Calculated properties

Task: estimate the PBE result for SnBiSbSe4 in I-4m2, no. 119.
Answer: calculated band gap Eg 0.00 eV

Task: estimate the rSCAN result for LaAl6 in Pm-3m, no. 221 (remark: doubtful: the average over energy may be far from the value at the Fermi level itself, and can even change the other way).
Answer: density of electronic states g(E) within roughly 0.2 eV on either side of the Fermi level 1.851 states/eV per atom

Task: estimate the PET-OMAD-S (machine-learned potential) result for LiHTa2O6 in R3.
Answer: volume 9.5 A^3/atom

Q: What does GFN1-xTB (tight binding) give for GeSi2N4 in Pm (-2.4% biaxial strain in the (100) plane)?
A: The conduction-band effective mass is 1.16 m0.